Simulation summary

1. GaGeIn in P6_3/mmc: DFT (PBEsol) (remark: doubtful) density of states within about 0.2 eV of the Fermi level 0.382 states/eV per atom
2. Cl4CsLa in R-3m, at 3 GPa: SevenNet-0 (machine-learned potential) lowest optical phonon at the zone centre (negative if imaginary) 47.69 cm⁻¹
3. Al2As5Ga4P in Cm, +1.5% biaxial strain in the (100) plane: DFT (PBEsol) longest distance from Al to its first shell of neighbours 2.478 Å, strain normal to the (100) plane -0.716 %
4. VSn2S3Se3 in P3m1, -2% biaxial strain in the (0001) plane: DFT-LDA density of states within about 0.2 eV of the Fermi level 0.233 states/eV per atom, spin polarisation near the Fermi level 53.58 %, largest spin moment on one atom 1.315 μB
5. Ca2CoAg in P4/mmm: revPBE volume 24 Å³ per atom
6. As2SZn4 in P3m1: DFT (PBE) calculated band gap 0.0 eV
7. Mg2NiSc in P6_3cm: DFT (PBE) largest spin moment on one atom 0.000 μB
8. InAlSb2 in P3m1: TASK calculated band gap 1.3 eV
9. ScZrVMn in Pmmm: DFT-LDA (remark: not the ground state) density of states within about 0.2 eV of the Fermi level 1.759 states/eV per atom, mean Fermi velocity 2.323 10⁵ m/s, spin polarisation near the Fermi level -20.55 %, largest spin moment on one atom 1.443 μB
10. NiRu in P4/mmm, on the lattice of NiFe: DFT (PBE) density of states within about 0.2 eV of the Fermi level 1.234 states/eV per atom, mean Fermi velocity 3.987 10⁵ m/s, largest spin moment on one atom 0.000 μB
11. cubic HfO2 in Fm-3m, at 8 GPa: GW (G₀W₀@PBE) calculated band gap 5.4 eV; vs experiment: HfO2 (amorphous) at ambient pressure: band gap = 5.7 eV (electron energy loss spectroscopy)
12. MnO4S in Cmcm: HSE03 calculated band gap 4.7 eV
13. B2 TiRu in Pm-3m, -2.4% biaxial strain in the (001) plane, other dimensions held: DFT (PBEsol) density of states within about 0.2 eV of the Fermi level 0.257 states/eV per atom, mean Fermi velocity 7.358 10⁵ m/s
14. ordered Hf0.5Zr0.5GeO4 in I-4, +2% biaxial strain in the (001) plane, other dimensions held: DFT (PBE) electron effective mass 0.80 electron masses
15. ordered In0.5Al0.5P0.5Sb0.5 in Pmm2: WC calculated band gap 0.2 eV
16. Mn2AsPS6, sheet, +1.5% biaxial strain in its plane: DFT (PBEsol) magnetic moment 0.4 μB per atom
17. ordered CuGa0.5Al0.5O2 in P-3m1, +2% biaxial strain in the (0001) plane: DFT (PBE) lowest optical phonon at the zone centre (negative if imaginary) 61.66 cm⁻¹
18. IrO2 in P42/mnm, +2% uniaxial strain along [001]: DFT (PBEsol) density of states within about 0.2 eV of the Fermi level 0.470 states/eV per atom, energy relative to the unstrained cell 6.821 meV/atom, uniaxial stress, positive in tension 10.54 GPa
19. O6PbSr2Ti in P4/mmm: SevenNet-0 (machine-learned potential) volume 14 Å³ per atom
20. GaVCGe in P3m1: r2SCAN meta-GGA density of states within about 0.2 eV of the Fermi level 0.384 states/eV per atom, spin polarisation near the Fermi level -7.71 %, largest spin moment on one atom 1.535 μB
21. ordered Sc0.4Ga0.2Al0.4N in R3m, on the lattice of In2GaAl2N5: DFT (PBEsol) mean distance to the nearest neighbour 1.967 Å, mean distance from the Sc site to its 4 nearest neighbours 2.076 Å
22. ordered Sn0.5Ge0.5 in R3m, -1.6% biaxial strain in the (0001) plane: DFT (PBEsol) density of states within about 0.2 eV of the Fermi level 0.114 states/eV per atom, energy relative to the unstrained cell 5.186 meV/atom, mean in-plane stress, positive in tension -1.750 GPa
23. In2O in Pn-3m: DFT (PBE) density of states within about 0.2 eV of the Fermi level 0.492 states/eV per atom
24. MgO6Zn5 in P3m1, -1.5% biaxial strain in the (10-10) plane: DFT (PBEsol) energy relative to the unstrained cell 3.170 meV/atom, mean in-plane stress, positive in tension -2.666 GPa